DFT results

Task: estimate the GFN1-xTB (tight binding) result for Al5P4As (space group I-4) (at 0.5 GPa).
Answer: volume per atom 21.3 Å³/atom

Task: estimate the r2SCAN+D3(BJ) result for ordered W0.25Mo0.75S0.25Se1.75 (space group P3m1, No. 156).
Answer: volume per atom 20.1 Å³/atom

Task: estimate the mBEEF result for Hg3MgNiRh (space group C2/m, No. 12) (under 12 GPa pressure).
Answer: volume per atom 17.9 Å³/atom

Task: estimate the r²SCAN result for ordered SnSb1.5As1.5 (space group Fmm2, No. 42).
Answer: volume per atom 26.9 Å³/atom

Q: What does HSE give for ordered ZnSn0.5Ge0.5Sb2 (space group I-4, No. 82)?
A: The volume per atom is 30.2 Å³/atom.

Q: What does MS-PBEl give for Ag3Al6AuSr2 (space group P-6m2, No. 187)?
A: The volume per atom is 20.3 Å³/atom.

Task: estimate the PET-OMat-S (machine-learned potential) result for Ti3ZnIn2 (space group P4/mmm).
Answer: volume per atom 18.0 Å³/atom

Task: estimate the r²SCAN result for BeCd2S4Zn (space group R3m, No. 160) (uniaxially strained by -1.2% along [11-20]).
Answer: volume per atom 20.9 Å³/atom